compound & symmetry & method & calculated minimum direct band gap [eV] \\
\hline
tetragonal Na$_{2}$HgGeSe$_{4}$ & I$\bar{4}$2m, no. 121 & DFT-r2SCAN & 1.461 \\
monoclinic Sr$_{2}$ZrPbO$_{6}$ & Pm, no. 6 & DFT-HSE06 & 3.493 \\